Computed values

PBE+D3(BJ) predicts that Ga4TeSe3 in P3m1 (P = 3 GPa) has a volumetric change of -7.442 %.
PBEsol gives Ti2CO2 in I-4m2 (P = 6 GPa) a volumetric change of -8.833 %.
PBE+D3(BJ) gives 1T-TiSe2 in P-3m1 (at 1.5 GPa) a volumetric change of -3.092 %.
PBE predicts that GeWO5 in I4mm (at 4 GPa) has a volumetric change of -2.975 %.